Calculated properties

When O5 Ta2 (space group C2/m) is calculated with r2SCAN meta-GGA, the rigidity modulus is 68 GPa and the Young's modulus is 171 GPa. In experiments on O5 Ta2 (phase not stated), the shear modulus is 58 GPa (effective C44 of textured sputtered film, surface acoustic waves) and the Young's modulus is 133 GPa (film, dual ion beam sputtered).